Calculated properties

| Crystal | Symmetry | System | Method | Remark | Segregation energy to the dislocation with EF at VBM + 0.1 eV, sign chosen so that positive means attraction [eV] | Segregation energy to the dislocation with EF at VBM + 1.22 eV, sign chosen so that positive means attraction [eV] |
|---|---|---|---|---|---|---|
| GaAs | F-43m | Te on As's site at the Ga core of the Frank partial of vacancy type, Burgers vector 1/3⟨111⟩, line along ⟨110⟩, fault plane (111), lowest core structure found, one defect per 16.0 Å of line | HSE06 on r2SCAN geometries | the same calculation in r2SCAN missed its lab check in Si; includes the potential of a charged line, which depends on the cell | 0.37 | 0.37 |